| formula | space group | theory | remark | result |
|---|---|---|---|---|
| orthorhombic Zn2GaO2N | Cmc21, no. 36 | r2SCAN + SOC | - | undoped electrical conductivity over relaxation time at 900 K 0.00057 ×10¹⁸ per Ω m s |
| tetragonal SrSbSe2F | P4/nmm, no. 129 | HSE06 + SOC | - | undoped electrical conductivity over relaxation time at 300 K 2.9 ×10¹⁸ per Ω m s; undoped electrical conductivity over relaxation time at 600 K 8.1 ×10¹⁸ per Ω m s; undoped electrical conductivity over relaxation time at 900 K 14 ×10¹⁸ per Ω m s |
| BiAsSe3 | P21/m | HSE06 + SOC | - | undoped electrical conductivity over relaxation time along the best-conducting direction at 600 K 0.020 ×10¹⁸ per Ω m s; undoped electrical conductivity over relaxation time along the best-conducting direction at 900 K 0.28 ×10¹⁸ per Ω m s; undoped σ/τ along the second-best conducting axis at 600 K 0.0068 ×10¹⁸ per Ω m s; undoped σ/τ along the second-best conducting axis at 900 K 0.12 ×10¹⁸ per Ω m s; undoped conductivity-to-relaxation-time ratio in the third most conductive principal direction at 600 K 0.0028 ×10¹⁸ per Ω m s; undoped conductivity-to-relaxation-time ratio in the third most conductive principal direction at 900 K 0.043 ×10¹⁸ per Ω m s |
| orthorhombic Ag2CdSiSe2S2 | Fmm2, no. 42 | r2SCAN + SOC | The undoped crystal's own electrons and holes change the coefficient by 10 μV/K or more up to 10¹⁸ per cm³ at 900 K, and the second set's often at heavier doping and lower temperature too. Those values hang on the gap, and on giving electrons and holes the same relaxation time. r2SCAN usually makes a gap too narrow. HSE06 gives these bands a gap of 1.54 eV | undoped electrical conductivity over relaxation time at 600 K 0.00053 ×10¹⁸ per Ω m s; undoped electrical conductivity over relaxation time at 900 K 0.021 ×10¹⁸ per Ω m s |
| monoclinic CdSiAsP | Cc, no. 9 | HSE06 + SOC | - | undoped electrical conductivity over relaxation time at 900 K 5.9e-05 ×10¹⁸ per Ω m s |
| tetragonal BaMgBiF | P4/nmm, no. 129 | r2SCAN + SOC | The undoped crystal's own electrons and holes change the coefficient by 10 μV/K or more up to 10¹⁸ per cm³ at 900 K, and the second set's often at heavier doping and lower temperature too. Those values hang on the gap, and on giving electrons and holes the same relaxation time. r2SCAN usually makes a gap too narrow. HSE06 gives these bands a gap of 0.90 eV | undoped electrical conductivity over relaxation time at 600 K 0.0016 ×10¹⁸ per Ω m s; undoped electrical conductivity over relaxation time at 900 K 0.038 ×10¹⁸ per Ω m s |
| monoclinic Ta2PtSe7 | C2/m, no. 12 | r2SCAN + SOC | The undoped crystal's own electrons and holes change the coefficient by 10 μV/K or more up to 10²⁰ per cm³ at 300 K, up to 10²¹ at 600 K and up to 10²¹ at 900 K, and the second set's often at heavier doping and lower temperature too. Those values, of which some even have their sign reversed, hang on the overlap, and on giving electrons and holes the same relaxation time. r2SCAN can close a real gap. HSE06 gives these bands no gap | undoped electrical conductivity over relaxation time at 300 K 17 ×10¹⁸ per Ω m s; undoped electrical conductivity over relaxation time at 600 K 17 ×10¹⁸ per Ω m s; undoped electrical conductivity over relaxation time at 900 K 18 ×10¹⁸ per Ω m s |
| monoclinic Mo3Al8 | C2/m, no. 12 | r2SCAN + SOC | The undoped crystal's own electrons and holes change the coefficient by 10 μV/K or more up to 10²⁰ per cm³ at 300 K, up to 10²¹ at 600 K and up to 10²¹ at 900 K, and the second set's often at heavier doping and lower temperature too. Those values, of which some even have their sign reversed, hang on the overlap, and on giving electrons and holes the same relaxation time. HSE06 gives these bands a gap of 0.18 eV | undoped electrical conductivity over relaxation time along the best-conducting direction at 300 K 7.5 ×10¹⁸ per Ω m s; undoped electrical conductivity over relaxation time along the best-conducting direction at 600 K 13 ×10¹⁸ per Ω m s; undoped electrical conductivity over relaxation time along the best-conducting direction at 900 K 19 ×10¹⁸ per Ω m s; undoped σ/τ along the second-best conducting axis at 300 K 5.4 ×10¹⁸ per Ω m s; undoped σ/τ along the second-best conducting axis at 600 K 9.0 ×10¹⁸ per Ω m s; undoped σ/τ along the second-best conducting axis at 900 K 13 ×10¹⁸ per Ω m s |
| Ag2GeP2 | I-42d | HSE06 + SOC | - | undoped electrical conductivity over relaxation time at 300 K 0.028 ×10¹⁸ per Ω m s; undoped electrical conductivity over relaxation time at 600 K 0.39 ×10¹⁸ per Ω m s; undoped electrical conductivity over relaxation time at 900 K 1.2 ×10¹⁸ per Ω m s |
| MgZn2N2 | P-3m1 | HSE06 + SOC | - | undoped electrical conductivity over relaxation time at 900 K 0.00089 ×10¹⁸ per Ω m s |
| orthorhombic YZnInSe3 | Cmcm, no. 63 | r2SCAN + SOC | - | σa/τ (undoped, 900 K) 0.00025 ×10¹⁸ per Ω m s; ratio of b-axis electrical conductivity to relaxation time at 900 K without doping 0.00011 ×10¹⁸ per Ω m s; σc/τ (undoped, 900 K) 0.00011 ×10¹⁸ per Ω m s |
| Li4Ba3Sn8 | C2/m | HSE06 + SOC | - | undoped conductivity-to-relaxation-time ratio in the third most conductive principal direction at 300 K 24 ×10¹⁸ per Ω m s; undoped conductivity-to-relaxation-time ratio in the third most conductive principal direction at 600 K 24 ×10¹⁸ per Ω m s; undoped conductivity-to-relaxation-time ratio in the third most conductive principal direction at 900 K 26 ×10¹⁸ per Ω m s |